First-principles data

| Crystal | Space group | Method | Calculated energy gap [eV] |
|---|---|---|---|
| CaAlF6 | Fm-3m | HSE | 0.8 |
| Fe3(AsO4)2(O2)4 | P-1, no. 2 | HSE | 1.1 |
| TlCe2S6 | Immm | HSE | 0.9 |
| Ag2RuBr6 | R-3 | HSE | 0.5 |